We ran DFT (r2SCAN) on an In atom (bonded to 6 O; 3.32 Å from the defect) at an O vacancy holding one H (charge -1; as H on metal; the missing O was bonded to 1 In and 3 Zn; nearest metals In at 1.7 Å, Zn at 1.9 Å, Zn at 2.0 Å, Zn at 2.2 Å and Zn at 3.1 Å) in non-crystalline In-Zn oxide of metal composition In:Zn = 1:3 (remark: such values missed their lab check, which had only other elements; a learned potential made the glass; it may ionize in a larger cell; metals trap two of the electrons, and in HSE06 such forms are almost never as stable as charge +1) and found that its quadrupole coupling C_Q of ¹¹⁵In is 137 MHz and its field-gradient asymmetry η is 0.69. We ran DFT (r2SCAN) on an In atom (bonded to 4 O and 1 H; to 5 O without the defect; 1.77 Å from the defect) at an O vacancy with one H 2.7 Å away (charge -1; as H on metal; the missing O was bonded to 1 In and 2 Zn; the metals nearest to the vacant site are Zn at 1.2 Å, Zn at 1.8 Å, In at 2.3 Å, Ga at 2.9 Å and Ga at 2.9 Å) in amorphous InGaZnO4 (remark: such values missed their lab check, which had only other elements; a learned potential made the glass; metals trap two of the electrons, and in HSE06 such forms are almost never as stable as charge +1) and found that its quadrupole coupling C_Q of ¹¹⁵In is -357 MHz and its field-gradient asymmetry η is 0.89. When an In atom (bonded to 5 O; 3.12 Å from the defect) at interstitial H (charge -1; as a hydroxyl; nearest metals Zn at 2.4 Å, Zn at 2.5 Å, Zn at 2.5 Å, Zn at 2.6 Å and In at 3.0 Å) in amorphous In-Zn oxide (In:Zn = 2:1) is calculated with LAK on r2SCAN geometries (remark: such values missed their lab check, which had only other elements; a learned potential made the glass; it may ionize in a larger cell; metals trap two of the electrons, and in HSE06 such forms are almost never as stable as charge +1), the quadrupole coupling C_Q of ¹¹⁵In is -302 MHz. We ran HSE06 on r2SCAN geometries on an In atom (bonded to 5 O; 3.04 Å from the defect) at interstitial H (charge +1; as a hydroxyl; nearest metals Zn at 2.3 Å, Ga at 2.4 Å, In at 2.6 Å, Ga at 3.0 Å and In at 3.0 Å) in amorphous indium gallium zinc oxide with an atomic ratio of In:Ga:Zn = 3:2:1 (remark: such values missed their lab check, which had only other elements; a learned potential made the glass) and found that its quadrupole coupling C_Q of ¹¹⁵In is -277 MHz. We ran HSE06 on r2SCAN geometries on an In atom (bonded to 5 O; 3.89 Å from the defect) at an O vacancy (charge 0; the missing O was bonded to 1 In, 1 Ga and 2 Zn; nearest metals In at 1.5 Å, Zn at 1.8 Å, Ga at 2.0 Å, Zn at 2.5 Å and Ga at 3.6 Å) in amorphous indium gallium zinc oxide with an atomic ratio of In:Ga:Zn = 1:3:2 (remark: such values missed their lab check, which had only other elements; a learned potential made the glass) and found that its quadrupole coupling C_Q of ¹¹⁵In is 233 MHz. We ran DFT (r2SCAN) on an In atom (with a share of the trapped electrons; neighbours O at 2.07, 2.13, 2.15 and 2.45 Å; nearest metal In at 2.91 Å; 2.76 Å from the defect) at interstitial H (charge -1; as a hydroxyl; nearest metals Ga at 2.7 Å, Ga at 2.7 Å, In at 2.8 Å, In at 2.8 Å and Ga at 3.2 Å) in amorphous In-Ga oxide (In:Ga = 3:1) (remark: such values missed their lab check, which had only other elements; a learned potential made the glass; metals trap two of the electrons, and in HSE06 such forms are almost never as stable as charge +1; includes a lasting rearrangement of the glass) and found that its quadrupole coupling C_Q of ¹¹⁵In is 225 MHz and its field-gradient asymmetry η is 0.77. We ran LAK on r2SCAN geometries on an In atom (bonded to 6 O; 3.67 Å from the defect) at an O vacancy holding two H (charge 0; as two H on metals; the missing O was bonded to 4 In; nearest metals In at 2.1 Å, In at 2.2 Å, In at 2.4 Å, In at 2.6 Å and In at 3.8 Å) in amorphous indium gallium zinc oxide with an atomic ratio of In:Ga:Zn = 3:1:1 (remark: such values missed their lab check, which had only other elements; a learned potential made the glass; the structure isn't a minimum in HSE06) and found that its quadrupole coupling C_Q of ¹¹⁵In is -204 MHz. When an In atom (neighbours O at 2.04, 2.14, 2.18, 2.21 and 2.45 Å; H at 1.87 Å; nearest metal In at 3.27 Å; 1.87 Å from the defect) at an O vacancy holding one H (charge -1; as H on metal; the missing O was bonded to 3 In; nearest metals In at 1.7 Å, In at 1.9 Å, In at 2.2 Å, In at 3.3 Å and In at 3.7 Å) in amorphous In2O3 is calculated with DFT (r2SCAN) (remark: such values missed their lab check, which had only other elements; a learned potential made the glass; the structure isn't a minimum in HSE06; it may ionize in a larger cell; metals trap two of the electrons, and in HSE06 such forms are almost never as stable as charge +1), the quadrupole coupling C_Q of ¹¹⁵In is 300 MHz and the field-gradient asymmetry η is 0.74. We ran LAK on r2SCAN geometries on an In atom (neighbours O at 2.07, 2.07, 2.10 and 2.15 Å; H at 1.81 Å; nearest metal Zn at 3.22 Å; 1.81 Å from the defect) at interstitial H (charge -1; as H on metal; nearest metals In at 1.8 Å, In at 1.9 Å, Zn at 2.7 Å, Zn at 3.4 Å and In at 3.4 Å) in amorphous In-Ga-Zn oxide (In:Ga:Zn = 5:1:3) (remark: such values missed their lab check, which had only other elements; a learned potential made the glass; usually not the lowest form at this charge; includes a lasting rearrangement of the glass) and found that its quadrupole coupling C_Q of ¹¹⁵In is 151 MHz and its field-gradient asymmetry η is 0.83. We ran LAK on r2SCAN geometries on an In atom (bonded to 6 O; 3.95 Å from the defect) at an O vacancy (charge +2; the missing O was bonded to 2 In and 1 Ga; nearest metals In at 2.5 Å, Ga at 2.6 Å, In at 2.6 Å, In at 3.2 Å and In at 3.5 Å) in amorphous indium gallium zinc oxide with an atomic ratio of In:Ga:Zn = 4:1:1 (remark: such values missed their lab check, which had only other elements; a learned potential made the glass) and found that its quadrupole coupling C_Q of ¹¹⁵In is 269 MHz. We ran LAK on r2SCAN geometries on an In atom (bonded to 6 O at 2.09 to 2.33 Å) in non-crystalline In-Zn oxide of metal composition In:Zn = 5:1 (defect-free, quenched sample 3) (remark: such values missed their lab check, which had only other elements; a learned potential made the glass) and found that its quadrupole coupling C_Q of ¹¹⁵In is -238 MHz. We ran DFT (r2SCAN) on an In atom (bonded to 6 O; 3.84 Å from the defect) at an O vacancy with one H 2.5 Å away (charge +1; as H on metal; the missing O was bonded to 3 Ga; the metals nearest to the vacant site are Ga at 1.8 Å, Ga at 2.2 Å, Ga at 2.3 Å, Zn at 2.8 Å and Ga at 3.1 Å) in amorphous In-Ga-Zn oxide (In:Ga:Zn = 1:4:1) (remark: such values missed their lab check, which had only other elements; a learned potential made the glass) and found that its quadrupole coupling C_Q of ¹¹⁵In is -127 MHz and its field-gradient asymmetry η is 0.09.